Within ωB97M-V//ωB97X-D3(BJ), gaseous OsOCl2⁻ (anion of: dichlorooxoosmium) is found to have a spin degeneracy of the electronic ground state of 2.
the silicon nitride wet-etch step in which water, aided by HF, cleaves the Si-N bond of the model cluster SiF3-NHSiH3 in aqueous solution (3 additional explicit H₂O, etchant at 1 mol L⁻¹, associative reaction path) was studied in DLPNO-CCSD(T)/CBS//B3LYP-D4 plus ωB97M-V/SMD solvation (remark: this method missed its lab check; in ωB97M-V/SMD it lies below a neighboring minimum, so is no barrier from that side; the vibrations don't confirm a saddle), where its first transition-state free energy referenced to the reactants at infinite separation (silicon–oxygen bond formation, 25 °C) equals 32.7 kJ/mol.
Within ωB97M-V//ωB97X-D3(BJ), gaseous AlFBr (name: bromofluoroaluminium) is found to have an Al 3s contribution to the orbital occupied by the extra electron at the optimized anion geometry of 54 %, a Br 4p contribution to the orbital occupied by the extra electron at the optimized anion geometry of 19 %, an Al 3p contribution to the orbital occupied by the extra electron at the optimized anion geometry of 17 %, a F 2p contribution to the orbital occupied by the extra electron at the optimized anion geometry of 5 %, an added-electron orbital character not attributable to occupied free-atom shells (geometry-optimized anion) of 6 % and a root-mean-square (RMS) radius of the orbital occupied by the extra electron in the geometry-optimized anion of 2.1 Å.
the gas-phase dissociation Mo(allyl)(CO) → Mo(allyl) + CO was studied in B2GP-PLYP-D3(BJ)//ωB97X-D3(BJ) (remark: not checked against measurements; a ground state's spin is unsure; spin-contaminated), where its BDE(0 K) equals 1.78 eV.
Within PBEsol (partly with r2SCAN force constants) + T-matrix and Boltzmann transport, phosphorus-site hydrogen (H_P) in cubic AlP (defect charge +2, H in a relaxed off-site position, scattering by free carriers excluded, 1e20 defects per cm³) (remark: the same calculation in r2SCAN missed its lab check on dopants that give free carriers; the defect's scattering is probably a little low) is found to have a phonon thermal conductivity at 300 K with mean free paths limited to 20 nm by boundary scattering of 8.11 W m-1 K-1, a phonon thermal conductivity at 300 K with mean free paths limited to 100 nm by boundary scattering of 13.8 W m-1 K-1 and a phonon thermal conductivity at 300 K with mean free paths limited to 1000 nm by boundary scattering of 21.4 W m-1 K-1.
TaBr5/TaSi2(10-12) (Si-terminated) was studied in detailed balance with unit sticking on optB88-vdW//rev-vdW-DF2 (remark: the same calculation in rev-vdW-DF2 missed its lab check on binding energies; some starts fell apart, so it may be short-lived), where its log10(kd/s⁻¹) for desorption at 200 °C equals -2.2, its log10(kd/s⁻¹) for desorption at 300 °C equals 1.3 and its log10(kd/s⁻¹) for desorption at 400 °C equals 3.7.
Within DFT-PBEsol, diffusion of the Si_Y-V_Y complex in cubic Y2O3 (Ia-3, no. 206) (path: the lowest for long-range travel, charge -2) (remark: a rival form or path lies close; not checked against measurements) is found to have a ΔVm (> 0 if the migration barrier rises under compression) of -7.1 Å³, a strain derivative of the migration barrier for biaxial strain in the (001) plane (tensile positive), minimum over orientations of -16 meV/%, a highest slope of migration energy vs. tensile biaxial strain in the (001) plane among hop orientations of 185 meV/%, a lowest (signed) strain coefficient of the migration energy among orientations, under uniaxial tension along [110] of -42 meV/% and a largest (most positive) strain coefficient of the migration energy among orientations, under uniaxial tension along [110] of 179 meV/%.
An O atom (bonded to 1 In, 1 Ga and 1 Zn; to 1 In, 1 Ga and 2 Zn without the defect; 2.39 Å from the defect) at an O vacancy (charge +2; the missing O was bonded to 2 In, 1 Ga and 1 Zn; nearest metals In at 2.1 Å, Ga at 2.2 Å, Zn at 2.5 Å, Zn at 3.6 Å and In at 3.6 Å) in amorphous indium gallium zinc oxide with an atomic ratio of In:Ga:Zn = 1:3:2 was studied in DFT-r2SCAN (remark: not checked against measurements; a learned potential made the glass; without the cell's charged background, about 0.2 eV higher per unit of positive charge; with the core hole its sign may differ), where its initial-state ΔBE(O 1s) vs. the O mean in the defect-free film equals -0.02 eV and its defect-induced initial-state shift in the O 1s binding energy of the same atom equals 0.51 eV.
Within RPBE//r2SCAN+rVV10, the etch step (*O)4Si + HF(g) + HF(g) → (*O)3SiF + *OH + HF(g) (HF breaking the Si-O back bond, with a second HF as the proton's relay) on bare α-quartz SiO2(0001), closed by siloxane bridges (periodic slab with a lateral area of 1.44 nm²) (remark: not checked against measurements) is found to have a total adsorption energy of the two co-adsorbed reactants (negative for exothermic adsorption) of -0.18 eV, an E(separated products) − E(separated reactants) of -0.85 eV and a ΔE (separated reactants → adsorbed products) of 0.19 eV.
a tantalum film strained to the in-plane lattice constant of monolayer WS2 was studied in DFT-PBEsol (remark: the same calculation in r2SCAN+rVV10 missed its lab check on wetting), where its differential formation energy per atom of monolayer 1, unstrained bulk metal reference (wetting if negative) equals 2.12 eV, its incremental formation energy per atom of layer 2 vs. unstrained bulk metal equals -0.04 eV, its incremental formation energy per atom of layer 3 vs. unstrained bulk metal equals 0.12 eV, its first-monolayer wetting energy per unit area relative to the bulk metal (negative = wetting) equals 3.96 J m⁻² and its Eb(1 ML) = (E_slab + N E_atom − EML/slab)/N equals 6.81 eV.
C at the Σ11 (332)[1-10] symmetric tilt grain boundary in fcc Cu (interstitial, 0.83 solute atoms per nm²) was studied in LAK + Landauer transport (remark: the same calculation in r2SCAN missed its lab check on pure metals' clean boundaries; may not be converged), where its RA_doped − RA_clean equals 0.068 fΩ m², its areal resistance equals 0.255 fΩ m², its average probability of electron reflection equals 22.2 % and its specific Landauer conductance (per unit area) equals 0.8706 ×10¹⁵ S/m².
A silver interstitial defect (Ag_i) in rutile TiO2 was studied in DD-RSH-CAM (remark: a further charge may be stable; a lower state may be missing; this method missed its lab check), where its max. stable charge state q equals 3 e and its lower end of the stable charge-state range equals 0.00 e.
gaseous AlH2Br was studied in PBE0-D3(BJ), where its Al-Br bond length (central atom to ligand) equals 2.252 Å, its Al-H bond length (central atom to ligand) equals 1.574 Å, its intrinsic atomic orbital charge of the central Al atom equals 0.77 e and its Bader charge of the central Al atom equals 2.24 e.
Within LAK on r2SCAN geometries, an H atom (neighbours Zn at 1.64 Å (which has 4 O), In at 1.93 Å (5 O); nearest O at 2.60 and 2.65 Å) at an O vacancy holding one H (charge +1; as H on metal; the missing O was bonded to 1 In and 3 Zn; nearest metals Zn at 1.8 Å, In at 2.1 Å, Zn at 2.4 Å, Zn at 2.4 Å and In at 3.6 Å) in amorphous indium gallium zinc oxide with an atomic ratio of In:Ga:Zn = 5:1:6 (remark: such values missed their lab check, which had only other elements; a learned potential made the glass) is found to have a NQCC C_Q for ²H of 0.055 MHz and a quadrupole asymmetry parameter η of 0.52.
Within PBE0-D3(BJ)//ωB97X-D3(BJ), the gas-phase dissociation InPhCl2 → InPhCl + Cl (remark: not checked against measurements) is found to have a BDE(0 K) of 3.89 eV.
an O vacancy in a TaN(001)/amorphous Al2O3/TaN(001) stack (1.9 Å from the terminating plane of the electrode at interface 1, local bonding 2 Al + 1 Ta, density per area 8.0×10¹³ cm⁻²) was studied in DFT-HSE06 (remark: one site in one model; includes a wider rearrangement of the stack; not checked against measurements), where its defect formation energy for electrons exchanged with the electrode Fermi level, with respect to O2 molecules equals 5.47 eV and its ΔE(O: this site → nearer interface), negative if favorable equals 0.42 eV.